| Formula | Symmetry | Theory | Remark | Result |
|---|---|---|---|---|
| Pd3Sb4ScSr2 | P-4m2, no. 115 | DFT (r2SCAN) | - | reflection dip wavelength λ_dip 650 nm; R at the reflectance dip 33 % |
| Ba2GeInTe5 | Cmc21, no. 36 | r2SCAN+rVV10 | - | Ba 5d partial density of states at the Fermi level per eV per Ba atom 0.064; In 5s partial density of states at the Fermi level per eV per In atom 0.015; In 5p partial density of states at the Fermi level per eV per In atom 0.051; Ge 4s partial density of states at the Fermi level per eV per Ge atom 0.33; Ge 4p partial density of states at the Fermi level per eV per Ge atom 0.17; Te 5s partial density of states at the Fermi level per eV per Te atom 0.006 |
| AgCd2GaTe4 | I-42m | r2SCAN+rVV10 shifted to the HSE06 gap | - | long-wavelength index of refraction 2.83; electronic dielectric constant 8.03; index of refraction n for 589 nm light 3.26; optical birefringence (λ → ∞) 0.015; 589 nm birefringence 0.061; energy at which direct absorption first reaches 1 per micrometre 1.50 eV |
| Fe4GaHf | F-43m, no. 216 | DFT (r2SCAN) | - | hafnium 5d occupation number per atom 3.3; mean energy of the filled hafnium 5d states measured from the Fermi level -2.50 eV; iron 3d occupation number per atom 6.8; mean energy of the filled iron 3d states measured from the Fermi level -2.34 eV; gallium 4s occupation number per atom 1.2; mean energy of the filled gallium 4s states measured from the Fermi level -7.23 eV |
| Ba2DyCu3O7 | Pmmm | hybrid DFT (HSE06) | 4f moments left out | largest absolute integrated magnetization in any Cu atomic sphere 0.68 μ_B |
| Ru2Sb3Te | Pm, no. 6 | DFT (r2SCAN) | metallic, and in good metals electrons carry most of the heat | ratio of bulk to shear moduli (K/G) 1.49; longitudinal sound velocity vL 5.02 km s⁻¹; shear sound velocity 2.99 km s⁻¹; mean sound velocity vm 3.31 km s⁻¹; Debye characteristic temperature 351 K; minimum lattice contribution to the thermal conductivity 0.78 W/(m K) |
| La2Ir4As3P | P-4m2 | DFT (r2SCAN) | - | formation enthalpy -0.96 eV/atom |
| ErO4Tb | Cm, no. 8 | r2SCAN shifted to the HSE06 gap | - | long-wavelength index of refraction 1.91; electronic dielectric constant 3.66; index of refraction n for 589 nm light 1.94; optical birefringence (λ → ∞) 0.143; 589 nm birefringence 0.153; constringence 50 |